| formula | symmetry | theory | result |
|---|---|---|---|
| OsSi2 | C2/m | DFT-r2SCAN | nearest neighbours (Si–Si) 2.28 Å; nearest neighbours (Os–Si) 2.44 Å |
| Rb2BeHfSe4 | Fddd, No. 70 | r²SCAN+rVV10 | volume 31.2 Å³/atom |
| Co3Ir | P-6m2, No. 187 | DFT-r2SCAN | volume 11.9 Å³/atom |
| Fr2RbAsF6 | Fm-3m, No. 225 | r²SCAN with spin–orbit coupling | valence spin splitting 0.00 meV; valence spin splitting coefficient α 0.00 eV Å; conduction spin splitting 0.00 meV; conduction spin splitting coefficient α 0.00 eV Å |